Calculated properties

* low-density a-InGaZnO4 model with ρ = 5.24 g·cm⁻³, 17 O atoms (those within 4 Å of the defect) at an O vacancy holding one H (charge -1; as H on metal; the missing O was bonded to 2 In and 1 Ga; nearest metals In at 1.6 Å, In at 2.0 Å, In at 2.9 Å, In at 3.5 Å and Ga at 3.5 Å): r2SCAN meta-GGA (remark: not checked against measurements; a learned potential made the glass; metals trap two of the electrons, and in HSE06 such forms are almost never as stable as charge +1; without the cell's charged background, about 0.2 eV higher per unit of positive charge) mean O 1s ΔBE (initial state, same atoms, defective minus defect-free) -0.19 eV
* In-Ga-Zn oxide (amorphous, 1:1:2 metal atomic ratio), 12 O atoms (those within 4 Å of the defect) at an O vacancy holding one H (charge +1; as H on metal; the missing O was bonded to 1 In, 1 Ga and 2 Zn; nearest metals Zn at 2.0 Å, Zn at 2.0 Å, In at 2.2 Å, Ga at 2.5 Å and Zn at 3.4 Å): r2SCAN meta-GGA (remark: not checked against measurements; a learned potential made the glass; without the cell's charged background, about 0.2 eV higher per unit of positive charge) mean O 1s ΔBE (initial state, same atoms, defective minus defect-free) 0.20 eV
* non-crystalline Ga-Zn oxide of metal composition Ga:Zn = 1:1, 12 O atoms (those within 4 Å of the defect) at an O vacancy (charge 0; the missing O was bonded to 3 Ga; nearest metals Ga at 1.5 Å, Ga at 1.7 Å, Ga at 2.7 Å, Zn at 3.1 Å and Zn at 3.2 Å): r2SCAN meta-GGA (remark: not checked against measurements; a learned potential made the glass) mean O 1s ΔBE (initial state, same atoms, defective minus defect-free) -0.19 eV
* In-Ga-Zn oxide (amorphous, 5:1:3 metal atomic ratio), 12 O atoms (those within 4 Å of the defect) at an O vacancy (charge +2; the missing O was bonded to 2 In and 1 Zn; nearest metals Zn at 2.0 Å, In at 2.4 Å, In at 2.5 Å, In at 3.4 Å and In at 3.5 Å): r2SCAN meta-GGA (remark: not checked against measurements; a learned potential made the glass; without the cell's charged background, about 0.2 eV higher per unit of positive charge) mean O 1s ΔBE (initial state, same atoms, defective minus defect-free) 0.09 eV
* In-Ga-Zn oxide (amorphous, 3:2:1 metal atomic ratio), 13 non-hydroxyl O atoms (those within 4 Å of the defect) at interstitial H (charge -1; as a hydroxyl; nearest metals Ga at 2.3 Å, Zn at 2.5 Å, Ga at 2.6 Å, In at 2.8 Å and In at 2.8 Å): r2SCAN meta-GGA (remark: not checked against measurements; a learned potential made the glass; metals trap two of the electrons, and in HSE06 such forms are almost never as stable as charge +1; includes a lasting rearrangement of the glass; without the cell's charged background, about 0.2 eV higher per unit of positive charge) mean O 1s ΔBE (initial state, same atoms, defective minus defect-free) -0.15 eV
* orthorhombic HfO2(100)/amorphous Al2O3 stack, model's 57 O atoms bonded to three Al in the amorphous Al2O3 in a stack: PBEsol on HSE06 geometries (remark: atoms' shifts narrowly missed their lab check; one small model of the interface; the band offset between the layers probably has the wrong sign) mean initial-state O 1s binding-energy shift (relative to the mean line inside the orthorhombic HfO2) -0.24 eV, lowest initial-state O 1s binding-energy shift (relative to the mean line inside the orthorhombic HfO2) -1.04 eV, highest initial-state O 1s binding-energy shift (relative to the mean line inside the orthorhombic HfO2) 0.70 eV
* amorphous In-Ga-Zn oxide (In:Ga:Zn = 2:1:1), 11 O atoms (those within 4 Å of the defect) at interstitial H (charge -1; as H on metal; nearest metals In at 1.9 Å, In at 2.0 Å, Ga at 3.2 Å, Ga at 3.3 Å and In at 3.3 Å): r2SCAN meta-GGA (remark: not checked against measurements; a learned potential made the glass; usually not the lowest form at this charge; without the cell's charged background, about 0.2 eV higher per unit of positive charge) mean O 1s ΔBE (initial state, same atoms, defective minus defect-free) -0.10 eV
* amorphous Al2O3 capped with amorphous ZrO2, model's 11 O atoms bonded to two Al and one Zr in the amorphous Al2O3 in a stack: PBEsol on HSE06 geometries (remark: atoms' shifts narrowly missed their lab check; one small model of the interface; includes this model's interface dipole) average initial-state binding-energy shift ΔEB of the O 1s level from its mean in the interior of the amorphous ZrO2 -0.01 eV, lower end of the range of initial-state O 1s binding energy shifts from the average line inside the amorphous ZrO2 -0.41 eV, maximum initial-state O 1s core-level shift relative to the mean line inside the amorphous ZrO2 0.29 eV
* amorphous In2O3 (a-In2O3), 12 O atoms (those within 4 Å of the defect) at interstitial H (charge -1; as H on metal; nearest metals In at 1.8 Å, In at 2.2 Å, In at 2.8 Å, In at 3.4 Å and In at 3.5 Å): r2SCAN meta-GGA (remark: not checked against measurements; a learned potential made the glass; usually not the lowest form at this charge; without the cell's charged background, about 0.2 eV higher per unit of positive charge) mean O 1s ΔBE (initial state, same atoms, defective minus defect-free) -0.07 eV
* amorphous SiO2 on rutile SnO2(101), model's 17 O atoms bonded to one Si and one Sn in the amorphous SiO2 in a stack: PBEsol on HSE06 geometries (remark: atoms' shifts narrowly missed their lab check; one small model of the interface; includes this model's interface dipole) mean initial-state O 1s binding-energy shift (relative to the mean line inside the rutile SnO2) -0.75 eV, lowest initial-state O 1s binding-energy shift (relative to the mean line inside the rutile SnO2) -1.25 eV, highest initial-state O 1s binding-energy shift (relative to the mean line inside the rutile SnO2) 0.22 eV
* Al2O3 on In0.5Ga0.5As(110), model's 73 O atoms bonded to three Al in the amorphous Al2O3 in a stack: PBEsol on HSE06 geometries (remark: atoms' shifts narrowly missed their lab check; one small model of the interface; the alloy is an ordered stand-in) average initial-state binding-energy shift ΔEB of the O 1s level from its mean in the interior of the amorphous Al2O3 0.06 eV, lower end of the range of initial-state O 1s binding energy shifts from the average line inside the amorphous Al2O3 -0.86 eV, maximum initial-state O 1s core-level shift relative to the mean line inside the amorphous Al2O3 1.02 eV
* HfO2/SiO2/(110) Si heterostructure, model's 6 O atoms bonded to one Hf and one Si in the amorphous SiO2 on the channel's lower face in a stack: PBEsol on HSE06 geometries (remark: atoms' shifts narrowly missed their lab check; one small model of the interface; includes this model's interface dipole) mean ΔEB(O 1s) (initial state, relative to mean EB inside amorphous SiO2 on the channel top surface) -0.71 eV, lowest initial-state O 1s chemical shift referenced to the average binding energy in the interior of the amorphous SiO2 on the upper channel surface -1.01 eV, max ΔBE_initial(O 1s) vs. the interior average of a-SiO2 on the upper channel surface -0.32 eV
* amorphous In-Ga-Zn oxide (In:Ga:Zn = 1:3:2), 11 non-hydroxyl O atoms (those within 4 Å of the defect) at interstitial H (charge +1; as a hydroxyl; nearest metals Ga at 2.3 Å, Zn at 2.7 Å, In at 2.7 Å, Ga at 2.9 Å and In at 2.9 Å): r2SCAN meta-GGA (remark: not checked against measurements; a learned potential made the glass; without the cell's charged background, about 0.2 eV higher per unit of positive charge) mean O 1s ΔBE (initial state, same atoms, defective minus defect-free) 0.13 eV
* non-crystalline In-Ga oxide of metal composition In:Ga = 1:5, 12 O atoms (those within 4 Å of the defect) at an O vacancy holding one H (charge +1; as H on metal; the missing O was bonded to 1 In and 2 Ga; nearest metals Ga at 1.8 Å, In at 2.2 Å, Ga at 2.3 Å, Ga at 3.4 Å and Ga at 3.7 Å): r2SCAN meta-GGA (remark: not checked against measurements; a learned potential made the glass; without the cell's charged background, about 0.2 eV higher per unit of positive charge) mean O 1s ΔBE (initial state, same atoms, defective minus defect-free) 0.08 eV
* amorphous In-Ga-Zn oxide (In:Ga:Zn = 4:1:1), 19 O atoms (those within 4 Å of the defect) at an O vacancy holding one H (charge -1; as H on metal; the missing O was bonded to 4 In; nearest metals Ga at 1.7 Å, In at 1.7 Å, In at 1.8 Å, In at 3.2 Å and Zn at 3.6 Å): r2SCAN meta-GGA (remark: not checked against measurements; a learned potential made the glass; it may ionize in a larger cell; metals trap two of the electrons, and in HSE06 such forms are almost never as stable as charge +1; without the cell's charged background, about 0.2 eV higher per unit of positive charge) mean O 1s ΔBE (initial state, same atoms, defective minus defect-free) -0.04 eV
* In-Ga-Zn oxide (amorphous, 1:1:4 metal atomic ratio), 11 non-hydroxyl O atoms (those within 4 Å of the defect) at interstitial H (charge +1; as a hydroxyl; nearest metals Zn at 2.3 Å, Zn at 2.4 Å, Zn at 2.5 Å, Zn at 2.6 Å and In at 2.7 Å): r2SCAN meta-GGA (remark: not checked against measurements; a learned potential made the glass; without the cell's charged background, about 0.2 eV higher per unit of positive charge) mean O 1s ΔBE (initial state, same atoms, defective minus defect-free) 0.09 eV